First-principles data

[PBEsol+SOC] GdLaO₃ (space group P6₃/mmc): effective mass of electrons = 0.46 m₀
[HSE12s] Hf₂SnS₄Se₂ (space group P3m1): computed electronic band gap = 1.30 eV
[r2SCAN] SrAg₂Al₃ (space group P6/mmm): enthalpy of formation = -0.31 eV/atom
[WC] Fe₃Al₂Si (space group P3̄m1): magnetic moment per atom = 0.00 μB/atom